DFT results

According to WC, LuNaP2O6 (R3, #146) has a calculated minimum direct band gap of 0.888 eV. According to HSE12, Ag2ZnSnS2Se2 (Fmm2) has a calculated minimum direct band gap of 1.224 eV and a hole effective mass mh* harmonically averaged over directions of 0.351 m_0.